Simulation summary

LDA run on MgAgBi (0 0 1) (space group P4/nmm), 20.6 Å thick finished: density of states N(E) averaged over approximately EF ± 0.2 eV = 0.231 states/eV per atom
PBEsol run on fluorite-type radium fluoride (1 1 0), 9.0 Å thick finished: surface energy σ = 0.4 J/m2
r²SCAN run on PbFAt, Ge substituting for Pb in a sheet, 1 in 8 (remark: doubtful) finished: conduction band minimum below the vacuum level = 4.2 eV
HSE06 run on Sn5Ge6C (space group Cm), neutral carbon interstitial, 36-atom simulation cell finished: density of states N(E) averaged over approximately EF ± 0.4 eV = 0.042 states/eV per atom
r2SCAN-L run on CdTiAlGa (space group Pmm2) finished: calculated band gap Eg = 0.0 eV
r2SCAN+rVV10+SOC run on Ti3MoPt (1 1 0) (space group Cmcm), 8.5 Å thick finished: work function = 4.1 eV
HSE06 run on InSiTe3, neutral In-on-Si antisite in a sheet, 30-atom cell finished: calculated largest energy gap near the Fermi level = 1.456 eV, calculated E_LUMO − E_HOMO = 0.000 eV
PBEsol run on BaCaZnBi2 (1 0 0) (space group Cmc21), 4.8 Å thick finished: conduction band minimum below the vacuum level = 2.6 eV
PBEsol run on Hf3Ta2NbC6 (space group P-3m1) finished: density of states N(E) averaged over approximately EF ± 0.4 eV = 0.277 states/eV per atom
PBEsol run on Fe3Co2Pt3Ni4 (space group Pm) finished: density of states N(E) averaged over approximately EF ± 0.4 eV = 0.859 states/eV per atom, electron spin polarization in an energy window around EF = -43.65 %, maximum local spin moment = 2.916 μB
r2SCAN+rVV10 run on CoPt2 (space group I41/amd) finished: net spin moment = 0.9 μ_B/atom
PBEsol run on Ti2As, film with its surfaces parallel to the (001) planes, thickness ~14 Å, V replacing the outermost Ti atoms finished: work function = 3.7 eV
optB88-vdW run on Hf5TiN6 (space group P2/m), C substituting for N (site 4 of 4), 1 in 12 finished: density of states N(E) averaged over approximately EF ± 0.4 eV = 0.326 states/eV per atom
MACE-MPA-0 (machine-learned potential) run on CaZnO2 (space group Pnma) finished: Debye temperature ΘD from the average sound velocity = 491.8 K
r²SCAN run on La2Rh2Au (space group Cmmm), neutral gold monovacancy, 25-atom simulation cell finished: density of states N(E) averaged over approximately EF ± 0.4 eV = 0.586 states/eV per atom
optB88-vdW run on MgLu2Ge2 (space group P4/mbm), (100) surface, 10.6 Å film finished: work function = 3.1 eV